r²SCAN+rVV10 gives the etch step (*N)SiF3 + HF(g) + H2O(g) → *NH + H2O(g) + SiF4(g) (HF breaking the last Si-N back bond, with H2O as the proton's relay; once the site has reacted with 2 HF) on β-Si3N4(0001) with a mixed termination of 6.0 OH nm⁻² and 6.0 NH nm⁻² (1.50 nm² cell) (remark: one edge is a state of the slab's back; the surface is metastable, as it has a lower form) a vacuum-referenced highest occupied eigenvalue of the slab prior to the step of -6.47 eV, an E_LUMO (slab, before reaction, vs. vacuum) of -1.86 eV, a vacuum-referenced energy of the slab's highest occupied state after reaction and desorption of any volatile product of -6.42 eV and a lowest unoccupied orbital energy ε_LUMO of the slab relative to E_vac (post-step, any volatile product removed) of -1.78 eV.
DFT-PBEsol predicts that Li_i migration in InGaZnO4 (P2/m) (with its cations ordered, path: the lowest for long-range travel along one line, charge +1) (remark: not checked against measurements) has a migration energy of 0.35 eV.
DFT-r2SCAN gives an O atom (bonded to 1 Ga and 2 Zn; to 1 Ga and 3 Zn without the defect; 2.98 Å from the defect) at interstitial H (charge +1; as a hydroxyl; nearest metals Zn at 2.4 Å, Ga at 2.5 Å, Zn at 2.6 Å, Zn at 2.8 Å and Zn at 2.9 Å) in amorphous phase of In-Ga-Zn-O with 1:3:6 cation stoichiometry (remark: such values missed their lab check; a learned potential made the glass) a ¹⁷O quadrupole coupling C_Q (eQV_zz/h) of 3.82 MHz and a quadrupole asymmetry parameter η of 0.68.
ωB97M-V//r²SCAN+rVV10 predicts that SiHMe3 adsorbed on α-cristobalite SiO2(101) with 4.9 Si-CH3 per nm² (coverage 0.61 per nm², intact) (remark: not checked against measurements) has a ΔE_ads (negative means binding) of -0.35 eV.
r²SCAN-D4//PBE0-D3(BJ) gives the gas-phase reaction Cu(acac)2 + H2O → Cu(OH)(acac) + Hacac (acac: acetylacetonato) (remark: not checked against measurements) a ΔH_rxn at 298 K of 99.6 kJ mol⁻¹.
ωB97M-V/SMD//B3LYP-D4 gives HF-induced scission of the B–O bond of the anionic complex [BF(OH)2-OH]⁻ in the aqueous phase (3 further explicit waters, etchant at 1 mol/L, dissociative path) (remark: this method missed its lab check) a Gibbs free energy of association of the separated reactants into the reactant complex at 25 °C of 3.8 kJ mol⁻¹, a Gibbs energy of the first transition state relative to the separated reactants (B-O breaks, 25 °C) of 27.0 kJ/mol, a Gibbs energy of the reaction intermediate referenced to the infinitely separated reactants (after bond scission, with no group in its place, 25 °C) of -7.4 kJ mol⁻¹, a Gibbs free energy of TS2 (B–F bond formation) relative to the separated reactants at 25 °C of 24.4 kJ mol⁻¹ and a product-complex free energy at 25 °C, referenced to the free reactants of -20.0 kJ mol⁻¹.
HSE06-D3(BJ)//r²SCAN+rVV10 gives the reaction O-H* + Mo(NMe2)4 → O-Mo(NMe2)3* + HNMe2 (with further changes of bonds; Mo(NMe2)4 = tetrakis(dimethylamido)molybdenum) on amorphous Ta2O5 with 4.7×10¹⁴ OH/cm² (1.27 nm² cell) (remark: not checked against measurements; its electronic state is in doubt; one patch of a glass that a learned potential made; other bonds change too; the slab has a lower form) a ΔE_rxn (separated reactants → separated products) of -2.72 eV.
transition-state theory on optB88-vdW//r²SCAN+rVV10 gives the reaction SiH(NMe2)3 → Si(NMe2)3* + H* (SiH(NMe2)3 = tris(dimethylamino)silane) at a full inhibitor layer of aniline (bound by aniline → C6H6N* + ½ H2; 1.9 per nm²), less one molecule per cell, on clean Ru(0001) (1.57 nm² cell, gas at 10 Pa) (remark: not checked against measurements; an upper limit; with estimated vibrations) a log10(net TOF / s⁻¹) at 150 °C, without competing reactions of 4.3, a log10(net TOF / s⁻¹) at 250 °C, without competing reactions of 4.3 and a log10(net TOF / s⁻¹) at 350 °C, without competing reactions of 4.2.
DFT (LDA) gives tetragonal (P42/nmc) HfO2 with Ta on 12.5% of the cation sites and compensating vacancies on 3.12% of the cation sites (stress-free, one quasi-random Hf27Ta4O64 cell) (remark: the same calculation in r2SCAN+rVV10 missed its lab check; the tetragonal cell is distorted, and is tetragonal only on average; linear only in small fields) a mean strain-clamped static permittivity, electronic plus ionic of 34.7, a smallest principal component of the clamped static dielectric tensor of 22.1, an ε2^S (static, ε1^S ≤ ε2^S ≤ ε3^S, principal values) of 37.3 and a largest principal static εr at constant strain of 44.8.
LAK gives Cu3Au-type ZrIr3 (remark: not checked against measurements) a product of bulk resistivity and electron mean free path, ρ₀λ, for constant mean free path of 8.73 ×10⁻¹⁶ Ω m².
RPBE on r²SCAN geometries gives Si on Ti's site in Ti2AlN (P63/mmc) (remark: not checked against measurements) a Si impurity formation energy, referenced to bulk Si and bulk Ti of 3.62 eV.
r²SCAN on HSE06 geometries predicts that carbon incorporated on the oxygen sublattice in baddeleyite-type HfO2 (charge +1, spin 1/2, on the O site with 3 Hf at a mean 2.08 Å, about C1 symmetry, nucleus: O with 3 Hf at 2.04 to 2.10 Å, 2.76 Å from the atom with the most spin) (remark: the sign means little, as η is near 1) has a nuclear quadrupole coupling constant of ¹⁷O of -0.73 MHz.
RPBE//rev-vdW-DF2 gives CH3Cl on Si-terminated CoSi2(111) (remark: the same calculation in rev-vdW-DF2 missed its lab check) a binding energy to the surface (negative if bound) of 0.11 eV and an energy of formation from CH4(g), HCl(g) and H2(g) of 1.05 eV.
r²SCAN-D4/SMD//B3LYP-D4 predicts that the oxidative attack of aqueous HO2⁻ on the Ge–Si bond of the Ge(GeH3)(SiH3)(OH)–SiH3 cluster model of SiGe (3 further explicit waters, etchant at 1 mol/L, multistep oxidation) (remark: this method missed its lab check; the change with temperature is unreliable; ωB97M-V's barriers for Ge and SiGe are far above those from measured etch rates) has a log10(k_Eyring/s⁻¹) per bond at 80 °C with 1 mol/L etchant of 8.3.
r²SCAN ΔSCF on r²SCAN+rVV10 geometries predicts that a C atom (bonded to H, N and 2 C; one of 2 alike) of intact adsorbed SiH3(NiPr2) on clean TiN(100) surface (coverage 0.86 per nm²) (remark: its lab check passed, but had no case like this; the hole is probably overscreened in this small cell) has a C 1s binding energy (referenced to the Fermi level, calibrated to one measured line) of 286.78 eV.
PBEsol ΔSCF on r²SCAN geometries gives a pair made of a missing sulfur atom and a hydrogen interstitial in 2H-WS2 (P6_3/mmc) (2H polytype, at the measured lattice, charge +1, atom: S with 3 W at 2.39 to 2.41 Å, 4.0 Å from the defect) (remark: such values missed their lab check, which had only other elements) a S 2p binding energy shift with respect to the pristine bulk of 0.48 eV.
PBEsol + dilute-defect thermodynamics predicts that a titanium antisite on the silicon site in TiSi (Pnma) (remark: not checked against measurements) has an effective formation energy at 300 °C in the stoichiometric crystal of 3.33 eV, an effective defect formation energy E_f,eff from the local Arrhenius slope of concentration at 300 °C, off-stoichiometric with 0.2 at.% excess Si of 6.70 eV and an effective defect formation energy E_f,eff from the local Arrhenius slope of concentration at 300 °C, off-stoichiometric with 0.2 at.% excess Ti of 0.00 eV.
ωB97M-V//ωB97X-D3(BJ) gives the GeH3⁺ + NH2 dissociation channel of isolated GeH3(NH2)⁺ (remark: not checked against measurements) a ΔE_diss(0 K) of 2.36 eV.
DFT-PBEsol gives N_i migration in Rh (Fm-3m) (path: the lowest for long-range travel) a migration energy of 1.41 eV.
RPBE on rescaled r²SCAN geometries gives a free-standing (110) slab, 0.91 nm thick, of WSi2 (I4/mmm) (4 atomic layers, 300 K, current along [1-10]) (remark: not checked against measurements) a G_ball/W (ΔEF = -0.2 eV) of 7.67 G₀/nm, a G_ball/W (ΔEF = -0.1 eV) of 7.31 G₀/nm, a G_ball/W (ΔEF = +0.1 eV) of 6.13 G₀/nm and a G_ball/W (ΔEF = +0.2 eV) of 5.70 G₀/nm.
ωB97M-V//ωB97X-D3(BJ) gives gaseous BBr3(SMe2) (name: tribromo(dimethyl sulfide)boron) (remark: not checked against measurements) a VIE of 9.52 eV, an AEA to a weakly bound anionic complex of fragments of 0.96 eV and an E(neutral) − E(anion) at the optimised anion geometry (weakly bound fragments) of 4.52 eV.
harmonic transition-state theory on RPBE//rev-vdW-DF2 predicts that the reaction AlH(Cp)* → Al(Cp)* + H* on Al-terminated θ-CuAl2(001) has a log10 of the rate constant of the forward reaction in s⁻¹ at 200 °C of 9.9, a log10 of the rate constant of the forward reaction in s⁻¹ at 300 °C of 10.4, a log10 of the rate constant of the forward reaction in s⁻¹ at 400 °C of 10.8 and a lg(k_rev/s⁻¹) at 300 °C, site-normalised, unit coverages of 11.6.
LAK + Boltzmann transport with a constant mean free path predicts that B2 YCu (r2SCAN structure) (remark: not checked against measurements) has a transverse orbital magnetoresistance Δρ/ρ at Bλ = 100 T nm (averaged over three axes) of 0.38 %, a transverse orbital magnetoresistance Δρ/ρ at Bλ = 1000 T nm (averaged over three axes) of 16 %, an orbital Δρ∥/ρ0 averaged over three axes at Bℓ = 100 T·nm of 0.086 % and an orbital Δρ∥/ρ0 averaged over three axes at Bℓ = 1000 T·nm of 1.9 %.
PBEsol on rescaled r²SCAN geometries predicts that a free-standing [100] NW (diameter 0.79 nm) of Mo3Al (Pm-3n) (16 atoms per repeat, as Al4Mo12) (remark: this method missed its lab check on elements' work functions) has a workfunction ϕ of 4.19 eV.
ωB97M-V//ωB97X-D3(BJ) gives gaseous CF3C (remark: not checked against measurements) an AEA of 2.56 eV.
DFT-HSE06 gives a pair made of a missing oxygen atom and a hydrogen interstitial in baddeleyite (ZrO2) (charge -2, spin 1/2, on the O site with 4 Zr at a mean 2.21 Å, about C1 symmetry, nucleus: O with 4 Zr at 2.10 to 2.31 Å and 1 H at 2.27 Å, 4.05 Å from the atom with the most spin) (remark: the sign means little, as η is near 1) a nuclear quadrupole coupling constant of ¹⁷O of -0.79 MHz and a η of 0.91.
B3LYP-D4/C-PCM with 12 explicit outer waters predicts that [Ga(C4H4O5)(H2O)3]⁺ in aqueous solution (octahedral, singlet, ligand bound by 1 alcohol OH and 2 carboxyl O, protonated at coordinated alcohol O; ligand, in any protonation state: L-malate) has an average bond distance between Ga and the carboxyl O of the ligand of 1.974 Å, a mean bond length from Ga to the ligand's alcohol OH of 2.041 Å, a mean Ga–O(water) bond distance of 1.987 Å, a number of solute–outer water hydrogen bonds with the solute as donor of 7 and a total number of HBs accepted from the outer solvating waters of 4.
LAK on r²SCAN geometries gives an O atom (bonded to 2 In and 2 Zn; 3.27 Å from the defect) at an O vacancy holding two H (charge +2; as one H on metal and a hydroxyl; the missing O was bonded to 1 In and 2 Zn; nearest metals Zn at 1.9 Å, In at 2.2 Å, Zn at 2.4 Å, In at 3.1 Å and Zn at 3.6 Å) in amorphous phase of In-Ga-Zn-O with 2:1:3 cation stoichiometry (remark: such values missed their lab check; a learned potential made the glass) a ¹⁷O quadrupole coupling C_Q (eQV_zz/h) of 2.13 MHz.
RPBE//rev-vdW-DF2 gives Mo–(cyclic CCHCHCHCH) fragment on the Mo(111) surface (remark: the same calculation in rev-vdW-DF2 missed its lab check) a formation energy referenced to solid Mo and gas-phase CH4 and H2 of 5.77 eV.
r²SCAN + Boltzmann transport with electron-phonon scattering gives Li2RhAl (F-43m) (remark: this method missed its lab check) a resistivity due to electron-phonon scattering at 295 K of 7.36 μΩ cm and an EMFP at 295 K (ρλ product / phonon-limited resistivity) of 13.0 nm.
PBE0-D3(BJ)//ωB97X-D3(BJ) gives the gas-phase dissociative ionization e⁻ + CoCl2(PH3) → CoCl(PH3) + Cl⁺ + 2 e⁻ (remark: not checked against measurements) a thermochemical threshold at 0 K of 16.43 eV.
DFT-r2SCAN gives SnO2 (tetragonal, P42/mnm) with 3.12% Sb occupancy of the Sn site (8.6×10²⁰ cm⁻³) (periodic array of neutral dopants, at the undoped r2SCAN lattice, no spin-orbit coupling) (remark: the same calculation in HSE06 missed its lab check) a calculated change in the gap between the host-like VBM and CBM on doping of -0.108 eV.